{"formula": "Hf0.5Zr0.5O2:Ti (Pca2₁, Ti on 12.5% of cation sites)", "case": "(111) film, +2% biaxial strain, Hf14Zr14Ti4O64 SQS cell, single domain, axis 1 = long axis, axis 3 ∥ P (fluorite reference)", "xc": "r2SCAN+rVV10", "piezoelectric tensor component e33 at fixed internal coordinates [C m⁻²]": 0.58, "e33 − e33^(0), with e33^(0) the clamped-ion term [C m⁻²]": -4.27, "C33 at fixed internal atomic coordinates [GPa]": 432}
{"formula": "polar orthorhombic (Pca21) Hf0.5Zr0.5O2 with Ca on 6.25% of the cation sites and Ta on 12.5% of the cation sites", "case": "stress-free, one quasi-random Hf13Zr13Ta4Ca2O64 cell, single domain, axis 1 the long one and 3 along the polarization as counted from fluorite", "xc": "r2SCAN+rVV10", "piezoelectric tensor component e33 at fixed internal coordinates [C m⁻²]": 0.62, "e33 − e33^(0), with e33^(0) the clamped-ion term [C m⁻²]": -2.29, "C33 at fixed internal atomic coordinates [GPa]": 438}
{"formula": "polar orthorhombic (Pca21) Hf0.5Zr0.5O2 with Tb on 18.8% of the cation sites and compensating vacancies on 4.69% of the O sites", "case": "stress-free, one quasi-random Hf13Zr13Tb6O61 cell, single domain, axis 1 the long one and 3 along the polarization as counted from fluorite", "xc": "r2SCAN+rVV10", "remark": "the polar phase is strongly distorted; a more distorted form of the stress-free polar phase is lower", "piezoelectric tensor component e33 at fixed internal coordinates [C m⁻²]": 0.41, "e33 − e33^(0), with e33^(0) the clamped-ion term [C m⁻²]": -0.69, "C33 at fixed internal atomic coordinates [GPa]": 420}
{"formula": "polar orthorhombic (Pca21) ZrO2 with Sr on 6.25% of the cation sites and Ta on 12.5% of the cation sites", "case": "stress-free, one Zr26Ta4Sr2O64 SQS, monodomain, 1 = long axis, 3 = polarization direction with fluorite as the nonpolar reference", "xc": "r2SCAN+rVV10", "piezoelectric tensor component e33 at fixed internal coordinates [C m⁻²]": 0.61, "e33 − e33^(0), with e33^(0) the clamped-ion term [C m⁻²]": -2.01, "C33 at fixed internal atomic coordinates [GPa]": 428}
{"formula": "GaN (wurtzite), Zn content 8.33% and Zr content 8.33% of cation sites", "case": "(0001) monodomain film, in-plane biaxial strain +2%, a single quasi-random Ga40Zn4Zr4N48 configuration", "xc": "r2SCAN+rVV10", "piezoelectric tensor component e33 at fixed internal coordinates [C m⁻²]": -0.83, "e33 − e33^(0), with e33^(0) the clamped-ion term [C m⁻²]": 2.33, "C33 at fixed internal atomic coordinates [GPa]": 399}
{"formula": "wurtzite ZnS with Cd on 16.7% of the cation sites", "case": "stress-free, one quasi-random Zn40Cd8S48 cell, single domain", "xc": "r2SCAN+rVV10", "piezoelectric tensor component e33 at fixed internal coordinates [C m⁻²]": -0.71, "e33 − e33^(0), with e33^(0) the clamped-ion term [C m⁻²]": 0.99, "C33 at fixed internal atomic coordinates [GPa]": 176}
{"formula": "AlN (wurtzite), Sr content 25% and Sn content 25% of cation sites", "case": "zero stress, one Al24Sr12Sn12N48 special quasirandom structure (SQS), single-domain", "xc": "r2SCAN+rVV10", "remark": "the gap is narrow, which makes responses unsure", "piezoelectric tensor component e33 at fixed internal coordinates [C m⁻²]": -0.48, "e33 − e33^(0), with e33^(0) the clamped-ion term [C m⁻²]": 1.81, "C33 at fixed internal atomic coordinates [GPa]": 322}
{"formula": "Sr-doped, O-deficient Pca2_1 ZrO2 with Sr on 3.12% of cation sites and O vacancies on 1.56% (charge-compensating) plus 1.56% (uncompensated) of the O sites", "case": "stress-free, one Zr31SrO62 SQS, monodomain, 1 = long axis, 3 = polarization direction with fluorite as the nonpolar reference", "xc": "r2SCAN+rVV10", "piezoelectric tensor component e33 at fixed internal coordinates [C m⁻²]": 0.60, "e33 − e33^(0), with e33^(0) the clamped-ion term [C m⁻²]": -2.31, "C33 at fixed internal atomic coordinates [GPa]": 405}